DFT results

Compound & Symmetry & System & Theory & Result & measured \\
\hline
cubic Br$_3$PbRb & Pm$\bar{3}$m & on the lattice of CsPbBr3 & HSE06@PBE & calculated band gap E$_g$ 2.2 eV & - \\
tetragonal C$_3$NbTaTi & I4mm & +1.6% biaxial strain in the (001) plane & MS2 & density of states within about 0.2 eV of the Fermi energy 0.328 states/eV per atom & - \\
Li2TaNbO6 & P4mm & - & SevenNet-l3i5+D3(BJ) (machine-learned potential) & K$_0$ 130 GPa & - \\
trigonal Mo$_3$N$_6$Ti$_2$Zr & P3m1 & - & SevenNet-l3i5 (machine-learned potential) & V/N 10 Å^3/atom & - \\
zinc-blende BeS & F-43m & - & GW (G0W0 from PBE) & calculated smallest direct gap 7.369 eV & - \\
monoclinic Al$_2$In$_4$P$_3$Sb$_3$ & Cm & - & DFT-r2SCAN & minimum distance from P to its nearest neighbors 2.478 Å; d$_{max}$ from P to its first coordination shell 2.611 Å & - \\
rhombohedral GeMg$_2$O$_6$Sn & R3 & +2.25% shear strain between [1-100] and [0001] & DFT (LDA) & average nearest-neighbour interatomic distance 1.938 Å; minimum distance from O to its nearest neighbors 1.861 Å; d$_{max}$ from O to its first coordination shell 2.217 Å & - \\
α-N$_4$Si$_3$ & P31c & - & DFT-r2SCAN & ΔE$_f$ -1.3 eV atom⁻¹ & formation enthalpy = -850.9 kJ/mol (α) \\